Computed values

At the PBEsol level, Ge3Si (P3m1) (+1.2% uniaxial strain along [11-20]) shows a mean transverse normal strain of -0.265 %. At the PBEsol level, CoAgAl2 (P4/mmm, No. 123) (spins antiparallel between neighbouring (110) planes) shows a V/N of 13.6 A^3/atom.